According to r2SCAN+rVV10, ordered GeS0.5Se0.5 (Pmn21) (under biaxial strain of +1.6% in the (010) plane, other dimensions fixed) has a reciprocal of the direction-averaged inverse hole effective mass of 2.175 m_0. At the DFT-PBEsol level, AlIn5P5Sb (Pmm2) (+1% [100] uniaxial strain) (remark: doubtful: the gap is so narrow that the bands may be inverted) shows a reciprocal of the direction-averaged inverse hole effective mass of 0.089 m_0. According to DFT-PBEsol, ScBiO4 (scandium bismuth oxide) (Cmmm) (pressurized to 2 GPa) (remark: doubtful: the gap is so narrow that the bands may be inverted) has a reciprocal of the direction-averaged inverse hole effective mass of 1.578 m_0. At the WC level, InGaAl8As4P6 (Pm) (-0.75% biaxial strain in the (001) plane) shows a reciprocal of the direction-averaged inverse hole effective mass of 0.287 m_0. At the DFT-PBEsol level, Ba3Zr2O7 (barium zirconium oxide) (I4/mmm) (remark: doubtful) shows a reciprocal of the direction-averaged inverse hole effective mass of 1.433 m_0. At the DFT (LDA) level, Rb2CsNbO4 (rubidium cesium niobium oxide) (Aem2) shows a reciprocal of the direction-averaged inverse hole effective mass of 2.815 m_0. At the DFT-PBEsol level, Be3HgS4 (beryllium mercury sulfide) (P-43m) shows a reciprocal of the direction-averaged inverse hole effective mass of 0.544 m_0, a G_VRH of 39.22 GPa, a Hill Young's modulus EH of 102.1 GPa, an elastic stiffness c11 of 125.0 GPa and an elastic stiffness c12 of 66.13 GPa. At the r2SCAN+D3(BJ) level, C12H6N2O2S2 (P21/c) (pressurized to 2 GPa) (remark: doubtful) shows a reciprocal of the direction-averaged inverse hole effective mass of 5.512 m_0. According to rVV10, C22H2F10O2Se3 (P-1) (remark: doubtful) has a reciprocal of the direction-averaged inverse hole effective mass of 6.810 m_0. According to AK13, MgCuAgI4 (Aem2) (remark: doubtful) has a reciprocal of the direction-averaged inverse hole effective mass of 1.894 m_0. According to DFT (LDA), RbHg2InTe4 (rubidium mercury indium telluride) (I222) (remark: doubtful) has a reciprocal of the direction-averaged inverse hole effective mass of 0.774 m_0. At the DFT (LDA) level, Na2SnI4 (sodium tin iodide) (Cmmm) (remark: doubtful) shows a reciprocal of the direction-averaged inverse hole effective mass of 0.755 m_0. At the r2SCAN+D3(BJ) level, Cd3F6S2Si (P-3m1) shows a reciprocal of the direction-averaged inverse hole effective mass of 1.167 m_0. At the rev-vdW-DF2 level, ordered SnSe0.5Te0.5 (Cm) (remark: doubtful: the gap is so narrow that the bands may be inverted) shows a reciprocal of the direction-averaged inverse hole effective mass of 0.128 m_0. According to TASK, YVSe4 (yttrium vanadium selenide) (I41/a) has a reciprocal of the direction-averaged inverse hole effective mass of 1.346 m_0. At the AM05 level, Al4Ga2P3Sb3 (Pmm2) shows a reciprocal of the direction-averaged inverse hole effective mass of 0.189 m_0 and a configurational energy relative to the ordered P-4m2 structure containing 22% unlike pairs of 0.776 meV per atom.